* ordered Nb0.25Ta0.75O2 in P2/m: PBE mean Ta–neighbor distance (6 nearest neighbors) 2.057 angstrom
* hafnium tantalum nitride (HfTa5N6) in C2/m: PBE mean Ta–neighbor distance (6 nearest neighbors) 2.234 angstrom
* Na2TaSbO6 in P21/c: PBE mean Ta–neighbor distance (6 nearest neighbors) 1.994 angstrom, mean Sb–neighbor distance (6 nearest neighbors) 1.999 angstrom
* ordered K0.5Li0.5TaO3 in C2: PBEsol mean Ta–neighbor distance (6 nearest neighbors) 1.994 angstrom